DFT results

## monoclinic hafnium oxide in P21/c, no. 14, Nb–In defect pair (Nb_Hf–In_Hf), charge -1, spin 1/2, about C1 symmetry, nucleus: Nb with 7 O at 1.94 to 2.27 Å, part of the defect and with the most spin
DFT-HSE06 results
remark: not checked against measurements
⁹³Nb quadrupole coupling constant e²Qq/h: 120 MHz
asymmetry parameter of the electric-field-gradient (EFG) tensor: 0.35

## monoclinic zirconia in P21/c, no. 14, Sr–Nb defect pair (Sr_Zr–Nb_Zr), charge -2, spin 1/2, about C1 symmetry, nucleus: Nb with 7 O at 1.94 to 2.29 Å, part of the defect and with the most spin
r²SCAN on HSE06 geometries results
remark: not checked against measurements
⁹³Nb quadrupole coupling constant e²Qq/h: -101 MHz